Simulation summary

Q: What does HSE06 hybrid DFT give for ordered Mg0.25Cd0.75Te (#38)?
A: The formation energy is -0.70 eV per atom.

Q: What does DFT-LDA give for Mo3Ir (#223)?
A: The formation energy is -0.11 eV per atom.

Task: estimate the r2SCAN+rVV10 result for SrPaCl6 (#148).
Answer: formation energy -2.50 eV per atom

Task: estimate the r2SCAN+rVV10 result for GeAs4Se8 (#216).
Answer: formation energy -0.13 eV per atom

Q: What does r2SCAN meta-GGA give for ZrVF6 (#225)?
A: The formation energy is -3.69 eV per atom.

Q: What does r2SCAN+U give for Mn5Fe4O12 (#2)?
A: The formation energy is -1.90 eV per atom.

Q: What does r2SCAN meta-GGA give for double perovskite LiPr2OsO6?
A: The formation energy is -2.65 eV per atom.

Task: estimate the r2SCAN+rVV10 result for ordered AlSb0.5As0.5 (#115).
Answer: formation energy -0.39 eV per atom

Task: estimate the r2SCAN meta-GGA result for Gd2Fe2CP2 (#12).
Answer: formation energy -0.86 eV per atom

Q: What does r2SCAN+rVV10 give for Li2Zn(CO3)2 (#148)?
A: The formation energy is -1.84 eV per atom.

Task: estimate the r2SCAN meta-GGA result for V3AsN (#63).
Answer: formation energy -0.86 eV per atom

Task: estimate the DFT (PBEsol) result for C54 TiGe2 (#70).
Answer: formation energy -0.52 eV per atom

Q: What does r2SCAN meta-GGA give for Na4SnS4 (#114)?
A: The formation energy is -1.15 eV per atom.

Q: What does HSEsol give for alpha′-Ga2S3 (#9)?
A: The formation energy is -0.80 eV per atom.
In experiments on Ga2S3 (Cc), the formation enthalpy is -516.3 kJ/mol (298 K).

Task: estimate the r2SCAN meta-GGA result for InO(OH) (#31).
Answer: formation energy -1.58 eV per atom

Task: estimate the r2SCAN+rVV10 result for Ag3SbO4 (#91).
Answer: formation energy -0.81 eV per atom

Q: What does r2SCAN meta-GGA give for CoRu7 (#187) (treated as non-magnetic)?
A: The formation energy is 0.08 eV per atom.

Q: What does r2SCAN meta-GGA give for Co4Ga3Ge (R3)?
A: The formation energy is -0.11 eV per atom.

Task: estimate the r2SCAN meta-GGA result for Y7ScO12 (C2/c).
Answer: formation energy -3.86 eV per atom

Q: What does r2SCAN meta-GGA give for V2Ni9Cu (#123)?
A: The formation energy is -0.14 eV per atom.

Q: What does r2SCAN meta-GGA give for KNb4O5F (#123)?
A: The formation energy is -2.55 eV per atom.

Task: estimate the r2SCAN meta-GGA result for NbFeGe (P-62m).
Answer: formation energy -0.35 eV per atom

Q: What does r2SCAN meta-GGA give for CoCu8 (#164)?
A: The formation energy is 0.03 eV per atom.

Q: What does r2SCAN+rVV10 give for Rb3BS3 (#14)?
A: The formation energy is -1.23 eV per atom.